Crystal, Symmetry, Case, experimental value, Method, Remark, Result
Al₆GaBN₈, F4̄3m, pressure: 3 GPa, -, r²SCAN, without LO-TO splitting, highest phonon wavenumber at q = 0 (without LO–TO splitting) 808 cm⁻¹
W₂InRbO₈, P3̄m1, -, -, evGW0@r2SCAN, -, calculated band gap 7.09 eV
ZnTi₆Si, Pm3̄, -, -, PET-OMAD-S (machine-learned potential), -, lowest optical-branch frequency at the BZ center (negative for an imaginary mode) 158.2 cm⁻¹
AlNbO4, Pnc2, "+2.4% uniaxial strain along [100], other dimensions held", -, r²SCAN, without LO-TO splitting, highest phonon wavenumber at q = 0 (without LO–TO splitting) 861 cm⁻¹
zinc oxide, -, "+2.4% equibiaxial strain in (101̄0), other strain components zero", "unstrained ZnO (wurtzite, P63mc): band gap = 3.37 eV (bulk)", r²SCAN, -, calculated band gap 1.12 eV
SnCdLiNaS₃Se, P1, -, -, HSE06, -, ρ_calc 3.530 g/cm³; average nearest-neighbor distance 2.483 Å; length of lattice vector a 5.768 Å; lattice constant b 5.800 Å; lattice parameter c 7.315 Å; mean nearest-neighbour (NN) distance of lithium for a coordination number of 4 2.495 Å
ordered Zr₀.₅Ti₀.₅PtSi, P4̄m2, -, -, r²SCAN, -, formation energy per atom -1.09 eV per atom
hcp Au, P63/mmc, -, -, LDA, -, density of electronic states g(E) within roughly 0.2 eV on either side of the Fermi level 0.288 states/eV per atom; mean Fermi speed 12.85 10⁵ m/s
CuMg₃Ca₂, R3̄m, -, -, PBEsol, -, resistivity ρ at 300 K 14.9 μΩ·cm
Ga₂InP₃, P3m1, under biaxial strain of -1.6% in the (0001) plane, -, PBEsol, -, V/N 21.3 Å^3/atom
HgNa₂Cl₂Br₂, C2, -, -, LDA, doubtful: it includes the strain energy of another functional's geometry, formation energy per atom -1.35 eV per atom
NbZnF₆, P312, -, -, r²SCAN, -, lowest optical-branch frequency at the BZ center (negative for an imaginary mode) 95.44 cm⁻¹